- LaCuTc2O6 in R32: r2SCAN formation energy -1.94 eV/atom
- CsSr2ReO6 in P21/m: r2SCAN ρ 6.27 g cm⁻³, energy above the convex hull of competing phases 15 meV/atom, cohesive energy (E_coh) 5.36 eV/atom
- stillwellite (CeSiBO5) in P3_1: r2SCAN+U incompressibility 156 GPa
- cristobalite-type BPO4 in I-4: G₀W₀@r2SCAN, before the exciton theoretical fundamental gap from G0W0 without electron–hole interaction 11.26 eV